At the r2SCAN level, Ga-site-doped GaAs (F-43m) with 6.9×10²⁰ B atoms per cm³ (3.12% of that sublattice) (periodically doped with neutral impurities, r2SCAN cell parameters from before doping, excluding SOC) (remark: not checked against measurements) shows a number of free carriers per dopant in the host's bands of 0.00. At the PBEsol ΔSCF on r2SCAN+rVV10 geometries level, an N atom (bonded to N and C, and to Si of the surface) of intact adsorbed benzotriazole on CoSi2(111) without adsorbates, its outer trilayer consisting of one Co plane between two Si planes (at a coverage of 0.91/nm²) (remark: its lab check passed, but had no case like this) shows a core-level N 1s binding energy (from the Fermi level, calibrated to one measured line) of 400.13 eV. At the binary-encounter-Bethe (BEB) theory on G0W0 levels//ωB97X-D3(BJ) level, gaseous CHI3 (name: triiodomethane) (remark: not checked against measurements) shows an electron-impact ionization rate coefficient (Maxwellian electrons, kT = 2 eV) of 1.1e-15 m³/s, an electron-impact ionization rate coefficient (Maxwellian electrons, kT = 3 eV) of 7.5e-15 m³/s, an electron-impact ionization rate coefficient (Maxwellian electrons, kT = 5 eV) of 4.1e-14 m³/s and an electron-impact ionization rate coefficient (Maxwellian electrons, kT = 10 eV) of 1.7e-13 m³/s. At the harmonic transition-state theory on optB88-vdW//rev-vdW-DF2 level, the reaction Ru(C2H5)Cp(CO)2* → Ru(C2H5)Cp(CO)* + CO* on Ru(10-15) precovered with 11.8 H per nm² (periodic surface cell of 1.69 square nanometres) (remark: the same calculation in rev-vdW-DF2 missed its lab check on clean surfaces' barriers; the saddle has no imaginary mode on a rigid slab; may be too fast, as any rise to the separated fragments isn't counted) shows a log10 of the forward rate constant in s⁻¹ (200 °C) of 10.1, a log10 of the forward rate constant in s⁻¹ (300 °C) of 10.5, a log10 of the forward rate constant in s⁻¹ (400 °C) of 10.8 and a log10 of the reaction probability per collision from the gas (300 °C, if the layer doesn't block it) of 0.0. At the HSE06 level, Al on Hf's site near the interface of amorphous HfO2 on amorphous Al2O3 (1.1 Å into the amorphous HfO2 from interface 2, at a site bonded to 6 O, Fermi level at the VBM of amorphous HfO2, against fcc Al and hcp Hf) (remark: one site in one model; includes a wider rearrangement of the stack; not converged with the cell's size; a hybrid's energy for a metal is a doubtful reference; not checked against measurements) shows a formation energy (charge +1) of 2.63 eV. At the RPBE level, B2H6 adsorbate on the clean (111) surface of palladium (molecular adsorption, coverage 0.95 nm⁻²) (remark: the same calculation in r2SCAN+rVV10 missed its lab check; at best metastable, as a reacted form is lower in r2SCAN+rVV10) shows an adsorption energy (negative if bound) of 0.10 eV. At the r2SCAN on HSE06 geometries level, iridium at the silicon position in zinc-blende SiGe (space group F-43m) (an ordered alloy, charge 0, spin 1/2, about C3v symmetry, nucleus: Ge with 1 Ir at 2.39 Å and 3 Si at 2.39 Å, 2.39 Å from the atom with the most spin) (remark: rough, as it's sensitive to the k-mesh; the isotropic part lacks core polarization) shows an isotropic ⁷³Ge hyperfine coupling a of -27.4 MHz and an axial ⁷³Ge hyperfine coupling b (A∥ = a + 2b) of -7.83 MHz. At the r2SCAN level, tantalum at the titanium position in tetragonal STO (in the q = +1 charge state) (remark: such values missed their lab check, which had only other elements) shows an initial-state Sr 3d binding-energy shift from the perfect crystal (mean over 8 atoms 3.4 Å from the defect's centre) of 0.03 eV and an initial-state Ti 2p binding-energy shift from the perfect crystal (one atom 3.9 Å from the defect's centre) of 0.03 eV. At the rev-vdW-DF2 level, the reaction Ni(iPr-dad)* → Ni(CH3CH(CH2)NCHCHNCH(CH3)CH3)* + H* on Al-terminated NiAl(100) (iPr-dad: 1,4-diisopropyl-1,4-diazabutadiene) (remark: this method missed its lab check) shows an activation barrier from the adsorbed reactant of 1.26 eV. At the binary-encounter-Bethe (BEB) theory on G0W0 levels//ωB97X-D3(BJ) level, gaseous Mn(CO)4 (name: tetracarbonylmanganese) (remark: not checked against measurements; a ground state's spin is unsure) shows a total electron-impact ionization cross section at 50 eV of 14.6 Å², a total electron-impact ionization cross section at 70 eV of 16.3 Å², a total electron-impact ionization cross section at 100 eV of 16.8 Å², a total electron-impact ionization cross section at 200 eV of 14.6 Å², a total electron-impact ionization cross section at 500 eV of 9.29 Å² and a total electron-impact ionization cross section at 1000 eV of 5.84 Å². At the HSE06 level, potassium at the gallium position in Al3 Ga1 P4 (space group P-43m) (atomically ordered alloy) shows a distance from the K atom to its nearest neighbour, P (charge +1) of 2.87 Å, a displacement of the K atom from the lattice site (charge +1) of 0.61 Å, a distance from the K atom to its nearest neighbour, P (charge 0) of 2.81 Å, a displacement of the K atom from the lattice site (charge 0) of 0.61 Å, a distance from the K atom to its nearest neighbour, P (charge -1) of 2.75 Å and a displacement of the K atom from the lattice site (charge -1) of 0.47 Å. At the HSE06 level, the silicon–hydrogen complex (Si(In)–H(i)) in ZB indium phosphide (ground-state structure at each charge state q) shows a relaxation volume (charge 0) of -13.5 Å³, a slope of the formation energy with tensile biaxial strain in the (001) plane (charge 0) of 54 meV/%, a slope of the formation energy with tensile strain under uniaxial stress along [110] (charge 0, minimum over orientations) of 24 meV/% and a slope of the formation energy with tensile strain under uniaxial stress along [110] (charge 0, maximum over orientations) of 30 meV/%. At the HSE06 level, substitutional Zr on the Si site near the interface of orthorhombic Hf0.5Zr0.5O2(100) on amorphous SiO2 (at a depth of 1.1 Å in amorphous SiO2 from interface 1, 4-fold coordinated by O) (remark: one site in one model) shows a net spin moment (charge state 0) of 0.00 μB, a length of the Zr atom's shortest bond, to O (charge state 0) of 1.832 Å and an intrinsic atomic orbital (IAO) charge of the Zr atom (charge state 0) of 1.60 e. According to HSE06 on r2SCAN geometries, MgZnO2:Al (space group Pmc2₁) with Al substituting 12.5% of Zn, [Al_Zn] = 2.6×10²¹ cm⁻³ (ordered-alloy model without spin-orbit coupling, periodic arrangement of neutral dopant atoms, undoped bulk r2SCAN cell dimensions) (remark: this method missed its lab check) has an optical effective mass along a (undoped host with as many electrons in rigid bands) of 0.567 m_e, an optical effective mass along b (undoped host with as many electrons in rigid bands) of 0.584 m_e and an optical effective mass along c (undoped host with as many electrons in rigid bands) of 0.574 m_e. At the optB88-vdW on rev-vdW-DF2 geometries level, an ordered monolayer of the phosphonic acid C11H25O3P (R-PO(OH)2 → RPO3H* + H*, R = undecyl, H* on a surface anion) on bare rutile SnO2(110) (remark: not checked against measurements; sensitive to the slab's thickness; a small difference, which magnifies errors; at one density or more, not every molecule is bonded to the surface; at one density or more, a proton has passed between the heads, so the equation gives their average form) shows a reaction energy per added molecule (on going from 3.11 to 4.66 per nm², negative if favourable) of -2.5 eV. According to r2SCAN on r2SCAN+rVV10 geometries, an O atom (bonded to Mo; accepting an H bond from N; one of 2 alike) of intact adsorbed MoO2Cl2 on GaN(10-10), with one NH2 on each top Ga and one H on each top N (coverage 1.01 per nm²) has a Bader charge of O (ground state) of -0.88 e and a range of the initial-state O 1s shifts over the like atoms (highest less lowest) of 0.06 eV. At the PBE0-D3(BJ)/SMD//B3LYP-D4 level, the aqueous oxidation of the In-N bond of InCl2(H2O)-NH2 (a cluster model of InN) by Br2 (3 further explicit waters, etchant at 1 mol/L, multistep oxidation) (remark: this method missed its lab check; rough, as its top isn't a saddle; the metal has fewer neighbors than in many solids, so may react far more easily than its film; the metal may hold too few waters; ωB97M-V's barriers on metals are below measured ones) shows a Gibbs energy barrier at 25 °C (largest rise from the reactants or any minimum reached first) of 71.3 kJ/mol and a log10 of the Eyring rate per bond in s⁻¹ (25 °C, 1 mol/L of etchant) of 0.3. At the RPBE at r2SCAN's lattice level, the boron–vacancy complex (B(Be)–V(O)) in wurtzite beryllium oxide (space group P6_3mc) (trigonal C_3v center, charge q = +1) shows a mean distance from B to 3 O neighbours (for the defect's B) of 1.531 Å. At the r2SCAN+rVV10//rev-vdW-DF2 level, solid Cr(C10H14O)(CO)3 (C10H14O has SMILES CCOCCc1ccccc1) (molecular crystal, space group P21/c, Z = 4 in the primitive cell) (remark: the same calculation in rev-vdW-DF2 missed its lab check on differences between like compounds) shows a static sublimation energy (no vibrations) of 135.4 kJ/mol and a sublimation enthalpy at 298 K of 129.8 kJ/mol. According to ωB97M-V//ωB97X-D3(BJ), the gas-phase ion-pair formation e⁻ + Pt(MeCp)Me2(NH2) → PtMe2(NH2)⁺ + MeCp⁻ + e⁻ (remark: not checked against measurements) has a thermochemical threshold energy at 0 K of 8.33 eV. According to r2SCAN with semicore states, an In atom (bonded to 7 O at 2.13 to 2.43 Å) in amorphous In-Ga oxide (In:Ga = 2:1) (defect-free, quenched sample 3) (remark: such values missed their lab check, which had only other elements; a learned potential made the glass) has a quadrupole coupling C_Q of ¹¹⁵In of -163 MHz. At the PBEsol on r2SCAN+rVV10 geometries level, a freestanding HfO2 membrane with (111) faces and 10 cation layers, derived from the polar oIII polymorph (Pca2_1) (bulk polarization along c, pristine surfaces) (remark: not checked against measurements; includes the effect of the field from its faces' net charge) shows an excess energy per surface area (mean of both faces, relative to the crystal) of 1.605 J/m² and an energy relative to the bulk monoclinic (P21/c) phase of 285.0 meV per cation. According to HSE06, molybdenum at the titanium position in anatase titanium dioxide (remark: a further charge may be stable) has a highest stable charge of 2 e. At the rev-vdW-DF2 level, the reaction Ir(MeCp)(cod)* → Ir(cyclo[CCH2CH2CHCHCH2CH2CH])(MeCp)* + H* on Ir(111) precovered with 3.7 N per nm² (1.61 nm² cell, cod: 1,5-cyclooctadiene) shows a C-H distance in the transition state (breaking bond) of 1.73 Å, a magnitude of the transition state's imaginary frequency (rigid slab) of 722 cm-1, a net Bader charge on the adsorbate in the transition state of 0.33 e and a zero-point correction to the forward barrier of -0.23 eV. According to r2SCAN, the recoil ejection of CuCl from the surface of Cl-modified Cu(100) (7.9 Cl nm⁻² added to the bare surface) (CuCl kicked as a unit along the outward surface normal, shared ligands included, bound by 8 Cu-Cu, 1 Cu-Cl and 3 Cl-Cu bonds, Cu 1.66 Å below the topmost atom, 1.01 nm² supercell, T = 0 K) has a mean length of its Cu-Cu bonds to the surface (before the kick) of 2.53 Å, a length of its Cu-Cl bond to the surface (before the kick) of 2.44 Å, a mean length of its Cl-Cu bonds to the surface (before the kick) of 2.44 Å, a Cu-Cl bond length within the group (before the kick) of 2.44 Å, a total Bader charge of the group (before the kick) of -0.28 e and a Bader charge of the kicked Cu (before the kick) of 0.25 e. According to optB88-vdW//rev-vdW-DF2, CH3Br* → CH3* + Br* on the Mo/Si-terminated (110) surface of tetragonal MoSi2 (remark: not checked against measurements) has a reaction energy (each species adsorbed separately) of -1.15 eV. At the harmonic transition-state theory on RPBE//rev-vdW-DF2 level, adsorbed SiH3Cl → adsorbed SiH2Cl + adsorbed H on Ni/Si-terminated NiSi(111) bearing 1.3 iPr-amd ligands per nm² (1.54 nm² cell, iPr-amd: N,N'-diisopropylacetamidinate) (remark: getting through the layer probably has a higher barrier; no saddle, as the path falls straight to the products) shows a log10 of the backward rate constant in s⁻¹ (300 °C, per site at unit coverages) of -2.3 and a log10 of the reaction probability per collision from the gas (300 °C, if the layer doesn't block it) of -14.3. According to transition-state theory on rev-vdW-DF2 with r2SCAN+rVV10's prefactor, a single Ir adatom on graphene under 3% of biaxial tension (remark: the same calculation in r2SCAN+rVV10 missed its lab check on barriers; only a scale, as the barrier is under 3 kT) has a rate per path of hopping in the easiest direction (25 °C) of 1.1e+12 s⁻¹, a rate per path of hopping in the easiest direction (100 °C) of 1.1e+12 s⁻¹, a rate per path of hopping in the easiest direction (250 °C) of 1.1e+12 s⁻¹ and a rate per path of hopping in the easiest direction (400 °C) of 1.1e+12 s⁻¹. At the r2SCAN ΔSCF level, an O atom (neighbours Zn at 1.88 Å (which has 4 O), Zn at 1.92 Å (4 O), In at 2.27 Å (6 O), Zn at 2.47 Å (4 O); 2.57 Å from the defect) at an O vacancy with one H 2.9 Å away (charge -1; as H on metal; the missing O was bonded to 4 Zn; the metals nearest to the vacant site are Zn at 1.1 Å, Zn at 1.6 Å, Zn at 2.2 Å, Zn at 3.2 Å and Zn at 3.3 Å) in amorphous InGaZnO_x (In/Ga/Zn molar ratio 1/1/4) (remark: not checked against measurements; a learned potential made the glass; metals trap two of the electrons, and in HSE06 such forms are almost never as stable as charge +1; includes a lasting rearrangement of the glass; without the cell's charged background, about 0.2 eV higher per unit of positive charge) shows a core-level O 1s binding-energy shift (relative to its element's mean in the defect-free film) of -0.84 eV. At the DD-PBE0 on r2SCAN geometries level, an additional cobalt atom in the amorphous GeSe matrix (q = +1, midgap Fermi level, mean over the most stable site in each supercell) (remark: not checked against measurements; a learned potential made the glass; charge or spin leaves the guest in some cells) shows a solution energy (against a free Co atom) of -4.25 eV. At the transition-state theory on r2SCAN+rVV10 with rev-vdW-DF2's prefactor level, Cl_1 on clean RuO2(110) (remark: this method missed its lab check on barriers; the slab's magnetism may be an artefact) shows a rate per path of hopping in the easiest direction (25 °C) of 89 s⁻¹, a rate per path of hopping in the easiest direction (100 °C) of 11000 s⁻¹, a rate per path of hopping in the easiest direction (250 °C) of 2.9e+06 s⁻¹ and a rate per path of hopping in the easiest direction (400 °C) of 6.2e+07 s⁻¹. According to HSE06 + one-dimensional multiphonon theory, the bismuth–sulfur complex (Bi(Ge)–S(Ge)) in diamond-cubic germanium (space group Fd-3m) (M_tot = 0 μ_B at q = +1, M_tot = 1 μ_B at q = 0) (remark: it has rearranged away from the named sites; one charge is never the lowest (negative U); the carrier changes its orbital on the way; from an extrapolated curve; such values missed their lab check badly, and real capture can be far faster) has a direct multiphonon capture cross-section at 300 K (hole capture at charge 0) of 1.3e-15 cm², a direct multiphonon capture cross-section at 150 K (hole capture at charge 0) of 1.3e-16 cm², a direct multiphonon capture cross-section at 450 K (hole capture at charge 0) of 2.8e-15 cm², a direct multiphonon capture coefficient at 300 K (hole capture at charge 0) of 2.5e-08 cm³/s and an activation energy of the capture cross-section near 300 K (hole capture at charge 0) of 0.06 eV.